{"compound": "hydroxylated α-cristobalite SiO2(101) with 4.9 single silanols per nm²", "system": "reaction O-Hf(C5H5)(NMe2)2* + H → O-Hf(C5H5)(NMe2)(NMeCH2)* + H2 (hydrogen abstraction by a radical; following O-H* + HfCp(NMe2)3 → O-Hf(C5H5)(NMe2)2* + HNMe2; the grafted Hf is bonded to one O of the surface), A = 1.63 nm² per surface cell", "method": "HSE06-D3(BJ)//r2SCAN+rVV10", "remark": "not checked against measurements", "energy barrier measured from the adsorbed state [eV]": 0.03, "saddle-point energy relative to the separated reactants [eV]": 0.09, "reverse activation energy from the adsorbed products [eV]": 0.66, "energetic span δE, max(Ej − Ei) with state j after state i, desorption included [eV]": 0.09}
{"compound": "Cl-terminated Si(100)-(2×1) (one Cl per dimer atom)", "system": "etch step Cl2(g) → Cl (on the site's neighbour Si) + Cl (on the site's own Si), with the surface's Si-Si (the named bond) parted (the first reaction of Cl2 near the Si-Si dimer bond of (*O)(*Si)(*SiCl)SiCl; O inserted in one of its back bonds), simulation cell of 1.18 nm²", "method": "RPBE//r2SCAN+rVV10", "remark": "r2SCAN+rVV10 missed its lab check on barriers; another bond may react more easily", "activation energy Ea with respect to the adsorbed reactant state [eV]": 1.06, "relative TS energy (separated reactants = 0) [eV]": 1.18, "energy barrier for the reverse reaction [eV]": 1.96, "ΔE‡_overall (maximum of Ej − Ei with state j after state i) [eV]": 1.18}